polar o-Hf0.5Zr0.5O2 co-doped on the cation sublattice with Y (12.5%) and Mo (6.25%), at zero stress, single quasirandom Hf13Zr13Y4Mo2O64 supercell without domain walls, tensor axes: 1 long axis, 3 along P (P = 0 in fluorite); r2SCAN+rVV10 (remark: not checked against measurements); C11: 313 GPa; C22: 357 GPa; C33: 355 GPa; C23: 117 GPa; C13: 93 GPa; C12: 120 GPa
polar o-HfO2 co-doped on the cation sublattice with Ba (3.12%) and Mo (3.12%), at zero stress, single quasirandom Hf30BaMoO64 supercell without domain walls, tensor axes: 1 long axis, 3 along P (P = 0 in fluorite); DFT-LDA (remark: not checked against measurements); C11: 374 GPa; C22: 390 GPa; C33: 359 GPa; C23: 139 GPa; C13: 117 GPa; C12: 155 GPa
wurtzite-type ZnO with cadmium substituted on 25% of the cation sites, film orientation (0001), -3% biaxial strain, single quasi-random Zn36Cd12O48 supercell, mono-domain; r2SCAN+rVV10 (remark: not checked against measurements); C11: 185 GPa; C12: 129 GPa; C13: 126 GPa; C33: 246 GPa; C44: 23 GPa
wurtzite GaN with Be on 8.33% of the cation sites and Hf on 8.33% of the cation sites, stress-free, one quasi-random Ga40Be4Hf4N48 cell, single domain; DFT-LDA (remark: not checked against measurements); C11: 338 GPa; C12: 136 GPa; C13: 112 GPa; C33: 354 GPa; C44: 87 GPa